First-principles data

| formula | space group | system | method | remark | result | measured |
|---|---|---|---|---|---|---|
| Cr5Ir | P4/mmm, no. 123 | (001) biaxial strain, ε = -3% | OFR2 | doubtful | net magnetic moment 0.2 μB/atom | - |
| Fe9O10 | P-1 | - | HSE06 | not the ground state; doubtful | computed band gap 0.8 eV | - |
| La2Cd2Ge | Cmcm, no. 63 | +1.5% strain along [100], no Poisson relaxation | r2SCAN | - | mean distance to the nearest neighbour 2.971 Å; shortest distance from Cd to its first shell of neighbours 2.742 Å; longest distance from Cd to its first shell of neighbours 2.779 Å | - |
| Tl2BaCd2Se4 | C2/m, no. 12 | - | r2SCAN | - | computed band gap 1.8 eV | - |
| Cs3FeO4 | I4/mmm, no. 139 | - | PBEsol+SOC | - | largest spin moment on one atom 2.887 μB; largest orbital moment on one atom, in size 0.003 μB | - |
| Pb2LaNbO6 | C2/m, no. 12 | - | HSE06 | - | computed band gap 3.1 eV | - |
| In2Al5As6Sb | R3m, no. 160 | +1.5% uniaxial strain parallel to [1-100] | r2SCAN | - | lattice constant a 4.180 Å; lattice constant c 71.26 Å; density 4.367 g/cm³; mean distance to the nearest neighbour 2.505 Å; shortest distance from Sb to its first shell of neighbours 2.646 Å; longest distance from Sb to its first shell of neighbours 2.708 Å | - |
| Fe2PtAl3 | P4/mmm, no. 123 | +2% strain along [100], no Poisson relaxation | HSEsol | - | density of states within about 0.2 eV of the Fermi level 0.247 states/eV per atom; spin polarisation near the Fermi level -15.11 %; largest spin moment on one atom 2.537 μB | - |
| carbon disulphide (CS2) | Pnma, no. 62 | - | HSE06+BSE | - | binding energy of the lowest direct exciton 3.051 eV; energy of the lowest bright exciton 3.427 eV | - |
| FeAl | Pnma | - | WC | doubtful: it includes the strain energy of another functional's geometry | formation energy -0.3 eV/atom | FeAl (B2, Pm-3m): formation enthalpy -50 kJ/mol |
| Ni2AuAgSn4 | P2/m, no. 10 | - | PBEsol | - | formation energy -0.2 eV/atom | - |
| PtAg2Sn4 | C2/m, no. 12 | - | rev-vdW-DF2 | - | volume 24 Å³/atom | - |
| Hg2Be3Se3Te2 | Cm, no. 8 | +1% uniaxial strain parallel to [010] | HSE06 | - | volume 24 Å³/atom | - |
| CaF2-type cobalt disilicide | - | - | WC | - | bulk modulus 193 GPa | CoSi2 (Fm-3m): bulk modulus 158 GPa (298 K, 660 A film on Si(100), from fitted C11 and C12, Brillouin scattering) |
| LiCa2AgCl6 | R3, no. 146 | (0001) biaxial strain, ε = -1% | HSE06 | doubtful | hole mass (harmonic mean over directions) 3.176 m_e | - |
| C18H8O4 | P2_1/c, no. 14 | - | rVV10 | - | volume 10 Å³/atom | - |
| KAuCdS2 | P2/c, no. 13 | - | r2SCAN | - | mean electron effective mass 0.43 m_e | - |
| B5P2BiSb2 | R3m | - | PBEsol | - | formation energy 0.3 eV/atom | - |
| ZrNbNi2Ge2 | Pmn21 | - | PBEsol | - | volume 15 Å³/atom | - |
| CaAgAs | P-6m2, no. 187 | - | SCAN | doubtful: it includes the strain energy of another functional's geometry | formation energy -0.8 eV/atom | - |
| Ga7P2As3Sb2 | Cm, no. 8 | at 1 GPa | PBEsol | - | median energy of the optical transitions 3.598 eV | - |
| ordered ScHf0.5Ti0.5RuCo | P4mm, no. 99 | strained +3.38% in shear between [001] and [110] | r2SCAN | - | net magnetic moment 0.1 μB/atom | - |
| Zr4Cd | C2/m, no. 12 | - | PBEsol | - | volume 22 Å³/atom | - |
| Mo2Ru7Co3 | Pm, no. 6 | strained +6.75% in shear between [100] and [010] | PBEsol | - | net magnetic moment 0.0 μB/atom | - |